{"compound": "CsTlIBr", "space_group": "R3m", "method": "r2SCAN+rVV10", "occupied I 5p band center relative to the valence band maximum [eV]": -0.95, "4p-projected electron count per Br site in the occupied bands": 5.6, "occupied Br 4p band center relative to the valence band maximum [eV]": -1.34}
{"compound": "CsRbSn2Sb2", "space_group": "P3m1", "method": "r2SCAN+rVV10", "theoretical Eg [eV]": 0.5}
{"compound": "K2Ag2PuSe4", "space_group": "C2/m", "method": "r2SCAN+rVV10", "maximum spin moment within an atomic sphere [μ_B]": 4.33}
{"compound": "La4AuGaN", "space_group": "Cmcm", "method": "DFT (r2SCAN)", "real part of the dielectric function at 633 nm": -0.50, "imaginary relative permittivity (2nk) at 633 nm": 16}